First-principles data

OH-terminated amorphous HfO₂ (6.7 OH nm⁻²), reaction O-[C3H7Cl2Si]* + HfCl4 → O-HfCl3* + [C3H7Cl2Si]Cl* at a full inhibitor layer of trichloro(propyl)silane (bound by Si(nPr)Cl3 + H* → SiC3H7Cl2* + HCl; 2.5 per nm²), less one molecule per cell,, 1.19 nm² cell, gas at 10 Pa by transition-state theory on ωB97M-V//r²SCAN+rVV10 (remark: not checked against measurements; an unconfirmed saddle; one patch of a glass that a learned potential made; the product can fall back, so it assumes a further step that takes 1 s; with estimated vibrations) -> log10 of the net rate per site in s⁻¹, ignoring competing reactions (150 °C) -18.0, log10 of the net rate per site in s⁻¹, ignoring competing reactions (250 °C) -14.6, log10 of the net rate per site in s⁻¹, ignoring competing reactions (350 °C) -12.2
amorphous MoO₃ slab with a surface OH density of 4.1 per nm², modeling the native oxide on molybdenum, reaction O-H* + MoCl5 → O-MoCl4* + HCl at a full inhibitor layer of acetic acid (bound by AcOH + OH* → C2H3O2* + H2O; 4.1 per nm²), less one molecule per cell,, 1.46 nm² cell, gas at 10 Pa by transition-state theory on r²SCAN+rVV10 (remark: not checked against measurements; a structure isn't fully relaxed; from a constrained structure, not a true saddle; one patch of a glass that a learned potential made; the products lie above the transition state; the reference layer relaxed to a lower form; with estimated vibrations) -> log10 of the net rate per site in s⁻¹, ignoring competing reactions (250 °C) 2.6, log10 of the net rate per site in s⁻¹, ignoring competing reactions (400 °C) 2.4, log10 of the net rate per site in s⁻¹, ignoring competing reactions (550 °C) 2.2
O-precovered Ru(0001) (θ = 0.25 ML, hcp hollows, 2×2 structure), reaction Hf(NMe2)4 → C8H23HfN4* + H* (by C-H scission, on the surface's metal atoms; Hf(NMe2)4 = tetrakis(dimethylamido)hafnium) at a full inhibitor layer of aniline (bound by aniline → C6H6N* + ½ H2; 4.0 per nm²), 1.76 nm² cell, gas at 10 Pa by transition-state theory on r²SCAN+rVV10 (remark: not checked against measurements; a product has no bond to the surface, and might desorb; assumes that the H is carried off; with estimated vibrations) -> log10 of the net rate per site in s⁻¹, ignoring competing reactions (150 °C) -14.8, log10 of the net rate per site in s⁻¹, ignoring competing reactions (250 °C) -13.0, log10 of the net rate per site in s⁻¹, ignoring competing reactions (350 °C) -11.8
uncovered cubic TaN(100) in a distorted form, reaction [C4H12NSi]* + Ta(NMe2)5 → NMe2* + [C4H12NSi]Ta(NMe2)4* (Ta(NMe2)5 = pentakis(dimethylamido)tantalum) at a full inhibitor layer of bis(dimethylamino)dimethylsilane (bound by SiMe2(NMe2)2 → SiC4H12N* + C2H6N*; 1.3 per nm²), 1.54 nm² cell, gas at 10 Pa by transition-state theory on optB88-vdW//r²SCAN+rVV10 (remark: not checked against measurements; from a constrained structure, not a true saddle; its electronic state is in doubt; the final products' energy is unknown; the ideal slab's distortion is peculiar to this cell; with estimated vibrations) -> log10 of the net rate per site in s⁻¹, ignoring competing reactions (150 °C) -63.6, log10 of the net rate per site in s⁻¹, ignoring competing reactions (250 °C) -52.5, log10 of the net rate per site in s⁻¹, ignoring competing reactions (350 °C) -45.0
bare (110) face of tungsten, reaction [C6H5N]H* + Zr(NMe2)4 → [C6H5N]Zr(NMe2)3* + HNMe2 (Zr(NMe2)4 = tetrakis(dimethylamido)zirconium) at a full inhibitor layer of aniline (bound by aniline → C6H6N* + ½ H2; 2.7 per nm²), 1.48 nm² cell, gas at 10 Pa by transition-state theory on optB88-vdW//r²SCAN+rVV10 (remark: not checked against measurements; with estimated vibrations) -> log10 of the net rate per site in s⁻¹, ignoring competing reactions (150 °C) -4.2, log10 of the net rate per site in s⁻¹, ignoring competing reactions (250 °C) -4.8, log10 of the net rate per site in s⁻¹, ignoring competing reactions (350 °C) -5.1
bare (111) face of copper, reaction C6H5S* + H2 → PhSH + H* at a full inhibitor layer of benzenethiol (bound by PhSH → C6H5S* + ½ H2; 5.4 per nm²), 1.48 nm² cell, gas at 10 Pa by transition-state theory on rev-vdW-DF2//r²SCAN+rVV10 (remark: r2SCAN+rVV10 missed its lab check on layers' densities and losses; a higher saddle may lie on the way; may be too slow, as its settled product isn't used; the loss may only thin the layer) -> log10 of the net rate per site in s⁻¹, ignoring competing reactions (150 °C) -8.1, log10 of the net rate per site in s⁻¹, ignoring competing reactions (250 °C) -5.9, log10 of the net rate per site in s⁻¹, ignoring competing reactions (350 °C) -4.5, log10 of the net rate per site in s⁻¹, ignoring competing reactions (450 °C) -3.4
clean TiN(100), reaction MoCl5 → MoCl4* + Cl* at a full inhibitor layer of 1,2-ethanedithiol (bound by ethanedithiol → C2H5S2* + ½ H2; 3.4 per nm²), 1.78 nm² cell, gas at 10 Pa by transition-state theory on rev-vdW-DF2//r²SCAN+rVV10 (remark: not checked against measurements; from a constrained structure, not a true saddle; its electronic state is in doubt; other bonds change too; the adsorbed precursor is ionized, so this holds only at about one per cell; the inhibitors move aside, over an unknown barrier; the rate leaves out the wait in a deeper state, so may be far too fast; the reference layer relaxed to a lower form; the top may be a constrained point on the way into the layer; with estimated vibrations) -> log10 of the net rate per site in s⁻¹, ignoring competing reactions (250 °C) 4.1, log10 of the net rate per site in s⁻¹, ignoring competing reactions (400 °C) 1.5, log10 of the net rate per site in s⁻¹, ignoring competing reactions (550 °C) -1.5
OH-terminated amorphous SiO₂ (4.1 OH nm⁻²), reaction CoCp(CO)2 → Co(C5H5)(CO)* + CO (CoCp(CO)2 = dicarbonyl(cyclopentadienyl)cobalt) at a full inhibitor layer of acetic acid (bound by AcOH + OH* → C2H3O2* + H2O; 3.4 per nm²), less one molecule per cell,, 1.45 nm² cell, gas at 10 Pa by transition-state theory on HSE06-D3(BJ)//r²SCAN+rVV10 (remark: not checked against measurements; a higher saddle may lie on the way; no saddle was found; one patch of a glass that a learned potential made; the products lie above the transition state; the slab has a lower form; with estimated vibrations) -> log10 of the net rate per site in s⁻¹, ignoring competing reactions (150 °C) -14.7, log10 of the net rate per site in s⁻¹, ignoring competing reactions (250 °C) -11.7, log10 of the net rate per site in s⁻¹, ignoring competing reactions (350 °C) -9.7
native oxide of Co metal (wurtzite CoO(0001) model, 5.7 bridging OH groups per nm²), reaction O-H* + Mo(C6H6)2 → O-Mo(C6H6)(C6H6·H)*, 1.40 nm² cell, gas at 10 Pa by transition-state theory on r²SCAN+rVV10 (remark: this method missed its lab check on sticking probabilities; a lower path may exist; a structure isn't fully relaxed; the product can fall back, so it assumes a further step that takes 1 s; with estimated vibrations) -> log10 of the net rate per site in s⁻¹, ignoring competing reactions (150 °C) -9.8, log10 of the net rate per site in s⁻¹, ignoring competing reactions (250 °C) -10.2, log10 of the net rate per site in s⁻¹, ignoring competing reactions (350 °C) -10.6, log10 of the net rate per site in s⁻¹, ignoring competing reactions (450 °C) -10.9
bare (110) face of molybdenum, reaction [C5H13O2Si]* + Mo(CO)6 → [C5H13O2Si]Mo(CO)5* + CO at a full inhibitor layer of trimethoxy(propyl)silane (bound by Si(nPr)(OMe)3 → SiC5H13O2* + CH2O* + ½ H2; 2.0 per nm²), 1.54 nm² cell, gas at 10 Pa by transition-state theory on rev-vdW-DF2//r²SCAN+rVV10 (remark: not checked against measurements; from a constrained structure, not a true saddle; the top may be a constrained point on the way into the layer; with estimated vibrations) -> log10 of the net rate per site in s⁻¹, ignoring competing reactions (150 °C) -8.5, log10 of the net rate per site in s⁻¹, ignoring competing reactions (250 °C) -7.7, log10 of the net rate per site in s⁻¹, ignoring competing reactions (350 °C) -6.9
amorphous Al2O3 with 7.2 OH per nm², reaction GaCl3 → GaCl2* + Cl* at a full inhibitor layer of aniline (bound by aniline + OH* → C6H6N* + H2O; 4.5 per nm²), 1.11 nm² cell, gas at 10 Pa by transition-state theory on optB88-vdW//r²SCAN+rVV10 (remark: not checked against measurements; in the adsorbed product the ligand only bridges to the surface; one patch of a glass that a learned potential made; the product can fall back, so it assumes a further step that takes 1 s; the slab has a lower form; with estimated vibrations) -> log10 of the net rate per site in s⁻¹, ignoring competing reactions (150 °C) -15.6, log10 of the net rate per site in s⁻¹, ignoring competing reactions (250 °C) -15.3, log10 of the net rate per site in s⁻¹, ignoring competing reactions (350 °C) -15.0
Si(100)-(2×1), with one NH2 and one H on each dimer, and every NH2 on the same side of the row, reaction N-H* + Ru(tmm)(CO)3 → N-Ru(CO)3(tmm·H)* (Ru(tmm)(CO)3 = tricarbonyl(trimethylenemethane)ruthenium), 1.18 nm² cell, gas at 10 Pa by transition-state theory on HSE06-D3(BJ)//r²SCAN+rVV10 (remark: r2SCAN+rVV10 missed its lab check on sticking probabilities; the product can fall back, so it assumes a further step that takes 1 s; the saddle may be that of another motion; with estimated vibrations) -> log10 of the net rate per site in s⁻¹, ignoring competing reactions (150 °C) -14.3, log10 of the net rate per site in s⁻¹, ignoring competing reactions (250 °C) -14.3, log10 of the net rate per site in s⁻¹, ignoring competing reactions (350 °C) -14.3, log10 of the net rate per site in s⁻¹, ignoring competing reactions (450 °C) -14.3
hydroxylated monoclinic ZrO2(-111), with 4.5 bridging OH per nm², reaction [C4H9S]* + Zr(NMe2)4 → NMe2* + [C4H9S]Zr(NMe2)3 (Zr(NMe2)4 = tetrakis(dimethylamido)zirconium) at a full inhibitor layer of butanethiol (bound by BuSH + OH* → C4H9S* + H2O; 3.0 per nm²), less one molecule per cell,, 1.33 nm² cell, gas at 10 Pa by transition-state theory on r²SCAN+rVV10 (remark: not checked against measurements; no saddle was found; the adsorbed product is only the whole precursor, with a bridging ligand; the products lie above the transition state; with estimated vibrations) -> log10 of the net rate per site in s⁻¹, ignoring competing reactions (150 °C) -2.2, log10 of the net rate per site in s⁻¹, ignoring competing reactions (250 °C) -1.1, log10 of the net rate per site in s⁻¹, ignoring competing reactions (350 °C) -0.4
amorphous Si3N4 with 4.3 F and 4.3 NH per nm², reaction F* + Hf(MeCp)2Me(OMe) → OMe* + Hf(MeCp)2MeF (Hf(MeCp)2Me(OMe) = methoxo(methyl)bis(methylcyclopentadienyl)hafnium), 1.16 nm² cell, gas at 10 Pa by transition-state theory on ωB97M-V//r²SCAN+rVV10 (remark: r2SCAN+rVV10 missed its lab check on sticking probabilities; a higher saddle may lie on the way; its edge-sharing tetrahedra may be unusually reactive; one patch of a glass that a learned potential made; the slab has a lower form) -> log10 of the net rate per site in s⁻¹, ignoring competing reactions (150 °C) -4.3, log10 of the net rate per site in s⁻¹, ignoring competing reactions (250 °C) -4.5, log10 of the net rate per site in s⁻¹, ignoring competing reactions (350 °C) -4.5, log10 of the net rate per site in s⁻¹, ignoring competing reactions (450 °C) -4.5
bare Rh(111), reaction Hf(NMe2)4 → Hf(NMe2)3* + NMe2* (Hf(NMe2)4 = tetrakis(dimethylamido)hafnium) at a full inhibitor layer of aniline (bound by aniline → C6H6N* + ½ H2; 3.0 per nm²), 0.99 nm² cell, gas at 10 Pa by transition-state theory on optB88-vdW//r²SCAN+rVV10 (remark: not checked against measurements; an unconfirmed saddle; its electronic state is in doubt; r2SCAN+rVV10's magnetism here may be an artefact; the inhibitors move aside, over an unknown barrier; the product can fall back, so it assumes a further step that takes 1 s; with estimated vibrations) -> log10 of the net rate per site in s⁻¹, ignoring competing reactions (150 °C) -12.7, log10 of the net rate per site in s⁻¹, ignoring competing reactions (250 °C) -14.1, log10 of the net rate per site in s⁻¹, ignoring competing reactions (350 °C) -15.0
OH/H-terminated Si₀.₅Ge₀.₅(100) (Si-OH and Ge-H on every dimer, alternating from side to side along the row), reaction Ru(tmm)(CO)3 → Ru(tmm)(CO)2* + CO (Ru(tmm)(CO)3 = tricarbonyl(trimethylenemethane)ruthenium) at a full inhibitor layer of (dimethylamino)trimethylsilane (bound by SiMe3(NMe2) + H* → SiC3H9* + C2H7N; 3.3 per nm²), less one molecule per cell,, 1.22 nm² cell, gas at 10 Pa by transition-state theory on r²SCAN+rVV10 (remark: not checked against measurements; a spectator ligand has slipped on or left its metal; from a constrained structure, not a true saddle; one random arrangement of the alloy; the constraint may raise the top; the true top may be higher; with estimated vibrations) -> log10 of the net rate per site in s⁻¹, ignoring competing reactions (150 °C) -19.9, log10 of the net rate per site in s⁻¹, ignoring competing reactions (250 °C) -16.4, log10 of the net rate per site in s⁻¹, ignoring competing reactions (350 °C) -14.0
Ge(100)-(2×1):H with one H per dimer atom, reaction Ge-H* + AsH3 → Ge-AsH2* + H2, 1.28 nm² cell, gas at 10 Pa by transition-state theory on ωB97M-V//r²SCAN+rVV10 (remark: r2SCAN+rVV10 missed its lab check on sticking probabilities; a lower path may exist) -> log10 of the net rate per site in s⁻¹, ignoring competing reactions (150 °C) -23.3, log10 of the net rate per site in s⁻¹, ignoring competing reactions (250 °C) -18.5, log10 of the net rate per site in s⁻¹, ignoring competing reactions (350 °C) -15.2, log10 of the net rate per site in s⁻¹, ignoring competing reactions (450 °C) -12.8
bare (111) face of platinum, reaction [C6H7N]* + Ru(tmm)(CO)3 → [C6H7N]Ru(tmm)(CO)2* + CO (Ru(tmm)(CO)3 = tricarbonyl(trimethylenemethane)ruthenium) at a full inhibitor layer of aniline (bound by aniline → aniline*; 1.8 per nm²), 1.67 nm² cell, gas at 10 Pa by transition-state theory on r²SCAN+rVV10 (remark: not checked against measurements; a spectator ligand has slipped on or left its metal; an unconfirmed saddle; the product can fall back, so it assumes a further step that takes 1 s; the separated products may be too high; with estimated vibrations) -> log10 of the net rate per site in s⁻¹, ignoring competing reactions (150 °C) 2.6, log10 of the net rate per site in s⁻¹, ignoring competing reactions (250 °C) 1.5, log10 of the net rate per site in s⁻¹, ignoring competing reactions (350 °C) -0.9
amorphous Ta₂O₅ with 4.7 OH per nm², functionalized by Mo(C₆H₆)₂ through O-H* + Mo(C₆H₆)₂ → O-Mo(C₆H₆)(C₆H₆·H)*, reaction Mo(C6H6)(C6H6·H)* + H2 → Mo(C6H6·H)(H2)* + C6H6 (with the co-reactant's H-H bond parted), 1.27 nm² cell, gas at 10 Pa by transition-state theory on optB88-vdW//r²SCAN+rVV10 (remark: not checked against measurements; a lower path may exist; from a constrained structure, not a true saddle; one patch of a glass that a learned potential made; the slab has a lower form; with estimated vibrations) -> log10 of the net rate per site in s⁻¹, ignoring competing reactions (150 °C) -7.5, log10 of the net rate per site in s⁻¹, ignoring competing reactions (250 °C) -5.2, log10 of the net rate per site in s⁻¹, ignoring competing reactions (350 °C) -3.7, log10 of the net rate per site in s⁻¹, ignoring competing reactions (450 °C) -2.6